Computed values

Formula  Symmetry  Case  Method  First optically allowed excitonic transition energy (using the HSE06 bandgap) [eV]
barium monoaluminate (BaAl2O4)  P6_322, no. 182  gap: HSE06  the Bethe-Salpeter equation (on r²SCAN's bands, from HSE06's gap)  5.67